Calculated properties

| compound | case | method | remark | Arrhenius E$_{a}$ of the reaction from the adsorbed state at 250 °C [eV] | log₁₀ of the Arrhenius prefactor for the surface reaction starting from the adsorbed state, in s⁻¹, at 250 °C | log10 of the first-order rate constant for reaction of the adsorbed species, in s⁻¹, at 250 °C | log10 of the reactive uptake coefficient at 250 °C |
|---|---|---|---|---|---|---|---|
| hydroxylated monoclinic HfO2(-111), with 2.3 terminal OH and 2.3 bridging OH per nm² | reaction O-H* + Hf(NMe2)4 → O-Hf(NMe2)3* + HNMe2 (Hf(NMe2)4 = tetrakis(dimethylamido)hafnium) at a full inhibitor layer of aniline (bound by aniline + OH* → C6H6N* + H2O; 4.6 per nm²), less one molecule per cell,, 1.31 nm² cell, gas at 10 Pa | transition-state theory on r2SCAN+rVV10 | not checked against measurements; a higher saddle may lie on the way; from a constrained structure, not a true saddle; with estimated vibrations | 3.45 | 6.5 | -26.7 | -39.7 |